Calculated properties

r2SCAN on HSE06 geometries run on diamond cubic Si (Fd-3m), Al on Si's site next to interstitial Cr, charge 0, spin 5/2, about C3v symmetry, nucleus: Al with 4 Si at 2.36 to 2.49 Å and 1 Cr at 2.51 Å, part of the defect, 2.51 Å from the atom with the most spin (remark: the isotropic part lacks core polarization) finished: ²⁷Al isotropic hyperfine coupling constant = -4.91 MHz, ²⁷Al dipolar hyperfine coupling b (A∥ = a_iso + 2b) = -0.09 MHz
DD-PBE0 on HSE06 geometries run on wurtzite AlN (P63mc), Si on N's site, charge 0, spin 1/2, about C1 symmetry, nucleus: Al with 3 N at 1.86 to 1.89 Å and 1 Si at 2.27 Å, 2.27 Å from the atom with the most spin (remark: the isotropic part lacks core polarization) finished: ²⁷Al isotropic hyperfine coupling constant = 106 MHz, ²⁷Al dipolar hyperfine coupling b (A∥ = a_iso + 2b) = 18.3 MHz